First-principles data

With r2SCAN meta-GGA, we obtain for AgGeF$_{6}$ in #2 a stiffness matrix element C$_{24}$ of -11.6 GPa, a stiffness matrix element C$_{25}$ of 10.1 GPa, a stiffness matrix element C$_{26}$ of -2.3 GPa, a stiffness matrix element C$_{34}$ of 10.8 GPa, a stiffness matrix element C$_{35}$ of -5.7 GPa and a stiffness matrix element C$_{36}$ of -0.8 GPa. Calculations on Sr$_{2}$GaSi in #38 with r2SCAN meta-GGA yield a stiffness matrix element C$_{44}$ of 28.2 GPa, a stiffness matrix element C$_{55}$ of 28.8 GPa and a stiffness matrix element C$_{66}$ of 40.0 GPa. Calculations on Cs2HgSe2 in Pbam with r²SCAN+rVV10 yield a stiffness matrix element C$_{11}$ of 26.6 GPa, a stiffness matrix element C$_{12}$ of 12.8 GPa, a stiffness matrix element C$_{13}$ of 10.9 GPa, a stiffness matrix element C$_{22}$ of 20.8 GPa, a stiffness matrix element C$_{23}$ of 11.6 GPa and a stiffness matrix element C$_{33}$ of 25.8 GPa. Calculations on Ba3CaRhO6 in R-3c with r2SCAN meta-GGA yield a stiffness matrix element C$_{11}$ of 165 GPa, a stiffness matrix element C$_{12}$ of 76.2 GPa, a stiffness matrix element C$_{13}$ of 59.8 GPa, a stiffness matrix element C$_{33}$ of 206 GPa, a stiffness matrix element C$_{44}$ of 49.9 GPa and a stiffness matrix element C$_{14}$ of 2.1 GPa. With r2SCAN meta-GGA, we obtain for BaLaB$_{12}$ in #123 a stiffness matrix element C$_{11}$ of 452 GPa, a stiffness matrix element C$_{12}$ of 25.0 GPa, a stiffness matrix element C$_{13}$ of 24.3 GPa, a stiffness matrix element C$_{33}$ of 447 GPa, a stiffness matrix element C$_{44}$ of 109 GPa and a stiffness matrix element C$_{66}$ of 109 GPa. With r2SCAN meta-GGA, we obtain for Hf$_{3}$C$_{2}$O in #12 a stiffness matrix element C$_{11}$ of 431 GPa, a stiffness matrix element C$_{12}$ of 132 GPa, a stiffness matrix element C$_{13}$ of 121 GPa, a stiffness matrix element C$_{22}$ of 463 GPa, a stiffness matrix element C$_{23}$ of 111 GPa and a stiffness matrix element C$_{33}$ of 458 GPa. Calculations on Sc$_{2}$MgZr in #123 with r2SCAN meta-GGA yield a stiffness matrix element C$_{11}$ of 113 GPa, a stiffness matrix element C$_{12}$ of 19.7 GPa, a stiffness matrix element C$_{13}$ of 48.8 GPa, a stiffness matrix element C$_{33}$ of 75.7 GPa, a stiffness matrix element C$_{44}$ of 60.4 GPa and a stiffness matrix element C$_{66}$ of 14.5 GPa. With r²SCAN+rVV10, we obtain for C$_{2}$H$_{5}$NaO$_{6}$P$_{2}$Zn in #14 a stiffness matrix element C$_{44}$ of 21.7 GPa, a stiffness matrix element C$_{55}$ of 25.0 GPa, a stiffness matrix element C$_{66}$ of 22.4 GPa, a stiffness matrix element C$_{15}$ of 7.8 GPa, a stiffness matrix element C$_{25}$ of 5.1 GPa and a stiffness matrix element C$_{35}$ of 5.7 GPa. Calculations on Sr$_{4}$(CN$_{2}$)N$_{2}$ in #62 with r2SCAN meta-GGA yield a stiffness matrix element C$_{44}$ of 17.2 GPa, a stiffness matrix element C$_{55}$ of 21.2 GPa and a stiffness matrix element C$_{66}$ of 17.2 GPa. Calculations on CuZn(OH)$_{3}$Cl in #11 with r²SCAN+rVV10 yield a stiffness matrix element C$_{46}$ of 1.2 GPa. With r2SCAN meta-GGA, we obtain for YAgSi2 in Cmcm a stiffness matrix element C$_{44}$ of 57.5 GPa, a stiffness matrix element C$_{55}$ of 49.4 GPa and a stiffness matrix element C$_{66}$ of 70.4 GPa. With r²SCAN+rVV10, we obtain for In$_{2}$GeTe$_{6}$ in #15 a stiffness matrix element C$_{44}$ of 12.6 GPa, a stiffness matrix element C$_{55}$ of 13.9 GPa, a stiffness matrix element C$_{66}$ of 13.9 GPa, a stiffness matrix element C$_{15}$ of 9.5 GPa, a stiffness matrix element C$_{25}$ of 3.2 GPa and a stiffness matrix element C$_{35}$ of 8.4 GPa.